| compound | space group | system | theory | remark | result |
|---|---|---|---|---|---|
| Ti2AlN | P63/mmc | Nb migration by the interstitial mechanism | optB86b-vdW on r2SCAN geometries | not checked against measurements | migration energy in the (001) plane 0.51 eV; formation energy of the highest transition state for Nb migration, referenced to bulk Nb 3.81 eV |
| TiSi2 (titanium disilicide) | Cmcm, #63 | Ir diffusion via vacancies, on Si's site, paired with a vacancy of Si, axes a < c < b | r2SCAN | not checked against measurements; activation energies built on it missed their lab check | migration energy in the (010) plane 1.29 eV; upper bound on the 3D migration barrier 2.61 eV; maximum saddle-point energy of the dopant-moving jumps, with the lowest dopant–vacancy pair as zero 1.29 eV |
| TiN (titanium mononitride) | Fm-3m, #225 | Ga diffusion via vacancies, on N's site, paired with a vacancy of N | r2SCAN | not checked against measurements; activation energies built on it missed their lab check | E_m (3D) 3.06 eV; maximum saddle-point energy of the dopant-moving jumps, with the lowest dopant–vacancy pair as zero 2.45 eV |
| Ta2AlC | P63/mmc | Sc migration by the vacancy mechanism, starting from Sc on Al's site and a vacancy of Al, whose lowest pair has Sc moved to Ta's site | PBEsol on r2SCAN geometries | not checked against measurements; activation energies built on it missed their lab check | migration energy in the (001) plane 0.98 eV; maximum saddle-point energy of the dopant-moving jumps, with the lowest dopant–vacancy pair as zero 0.98 eV |
| Si adatom on the Si termination of C49-ZrSi2(130) | - | ideal cut, lowest-energy termination | RPBE | the same calculation in r2SCAN missed its lab check on pure metals' adatoms; a lower path may exist; this ideal face wouldn't be stable in equilibrium | migration barrier along [001] 0.78 eV; migration barrier across [001] 1.21 eV; saddle-point energy for migration across [001] relative to the path's lowest metastable state 1.16 eV |
| θ-TaN | P-6m2 | He migration by the interstitial mechanism, path: the lowest for long-range travel along one line | PBEsol | not checked against measurements | diffusion barrier 1.07 eV; migration volume (positive if pressure raises the barrier) -0.1 Å^3; strain derivative of the migration barrier for biaxial strain in the (001) plane (tensile positive) -41 meV/%; dE_m/dε (uniaxial stress ∥ [100], tensile ε > 0) -14 meV/% |
| migration of interstitial B along the Σ3 (112) symmetric tilt grain boundary about [1-10] in CsCl-structured RuAl | - | - | r2SCAN | not checked against measurements | migration barrier along [1-10] 1.89 eV; migration barrier along [11-1] 2.62 eV; lowest-direction migration energy relative to bulk 0.51 eV; migration barrier in the easiest direction minus the bulk's, plus the segregation energy -0.83 eV |
| diffusion of the interstitial N along the (114)[1-10] symmetric tilt grain boundary in C11b WSi2 | - | - | RPBE | not checked against measurements | migration barrier along [1-10] 1.49 eV; migration barrier along [22-1] 1.49 eV; lowest-direction migration energy relative to bulk 0.68 eV; migration barrier in the easiest direction minus the bulk's, plus the segregation energy -1.42 eV |